DFT results

Sc₄Ni₃Ru (space group Im3̄m) was studied in r2SCAN, where its shear modulus equals 53 GPa and its Young's modulus equals 139 GPa.

Bi₃CoNb₁₂O₃₆ (space group P1) was studied in r2SCAN, where its formation energy equals -2.56 eV/atom.

The point defect V_Se (q = 0) in Mg₂CdSe₃ (space group Cc) (Se-rich conditions) was studied in r2SCAN+rVV10, where its formation energy equals 3.44 eV.

Within r2SCAN, SrRu₂O₈ (space group R3̄) is found to have a density of 3.97 g/cm³, an energy above competing phases of 84 meV/atom, a cohesive energy of 4.66 eV/atom and a states at Fermi level of 0.57 per eV per atom.

Within r2SCAN, Ti₆N₅ (space group C2/m) is found to have a surface energy of the lowest termination of the easiest face at the N-rich limit of 1.64 J/m² and a work function of the lowest termination of the easiest face at the N-rich limit of 2.88 eV.

Bi₂O₂Te (space group I4/mmm) was studied in r2SCAN (remark: without spin-orbit coupling), where its computed band gap equals 0.13 eV.

Within r2SCAN, Ge4Se3S (space group Pmn21) is found to have a formation energy of -0.16 eV/atom.

Within derived from r2SCAN, and from the RPA on the lowest face (on RPBE's orbitals, with r2SCAN's relaxation), MgB (space group R3̄m) is found to have a ratio of shear modulus times atomic spacing to surface energy by the RPA of 15.3.